Computed values

| Compound | Symmetry | System | Theory | Remark | Result |
|---|---|---|---|---|---|
| ordered InSe₀.₇₅S₀.₂₅ | P3m1 | ε_[11̄00] = +1%, uniaxial | PBE+D3(BJ) | - | lattice constant a 4.014 Å; lattice constant c 16.37 Å; density 5.328 g/cm³; mean distance to the nearest neighbour 2.626 Å; shortest distance from S to its first shell of neighbours 2.560 Å; longest distance from S to its first shell of neighbours 2.566 Å |
| LuAl₃O₆ | R3 | ε_[11̄00] = +1.6%, uniaxial | r2SCAN | - | electron effective mass 0.39 electron masses |
| Ge₂SnTiO₆ | P4/mmm | - | SevenNet-l3i5 (machine-learned potential) | - | elastic constant C44 56.88 GPa |
| TaMoCo₆ | P4/mmm | - | LDA | - | density of states within about 0.2 eV of the Fermi level 1.046 states/eV per atom; largest spin moment on one atom 0.001 μB |
| LiZr₄N₄Cl₄ | R3̄m | +0.75% biaxial strain parallel to (0001) | PBE+D3(BJ) | - | strain normal to the (0001) plane -0.531 % |
| WHfO₄ | P2/c | - | PBE | - | formation energy -2.6 eV per atom |
| La₂ZnSnO₆ | P4/mmm | - | PBEsol | - | volume 13 Å³ per atom |
| InBiFe₂O₆ | R3 | - | PBE | - | largest spin moment on one atom 3.575 μB |
| HfMoCN | R3m | - | PET-MAD-S 1.6 (machine-learned potential) | - | lowest optical phonon at the zone centre (negative if imaginary) 128.1 cm⁻¹ |
| Ru₂PtAgAl | I4mm | - | SevenNet-l3i5 (machine-learned potential) | - | volume 15 Å³ per atom |
| Hf₃N₂ | R3m | -0.75% biaxial strain parallel to (0001) | PBEsol | - | volume 13 Å³ per atom |
| LaLuO3 | P3m1 | - | PW91 | doubtful | electron effective mass 1.21 electron masses |
| trigonal Te | - | uniaxial ε_[11̄00] = +1.6%, ε⊥ = 0 | revPBE | doubtful: the differences between the cells may be largely numerical noise or rounding | lowest optical phonon at the zone centre (negative if imaginary) 83.12 cm⁻¹ |
| Li2Mg4CoAu | R-3m | +2.4% uniaxial strain along [0001] | MACE-MPA-0 (machine-learned potential) | - | energy relative to the unstrained cell 2.616 meV/atom; uniaxial stress, positive in tension 1.996 GPa |
| orthorhombic BaPbO₃ | - | - | PBEsol | - | lowest optical phonon at the zone centre (negative if imaginary) 61.67 cm⁻¹ |
| ZrMoSe₂Te₂ | Cm | ε_[001] = +1%, uniaxial | PBE+D3(BJ) | - | density of states within about 0.2 eV of the Fermi level 0.547 states/eV per atom; energy relative to the unstrained cell 0.664 meV/atom; uniaxial stress, positive in tension 0.907 GPa |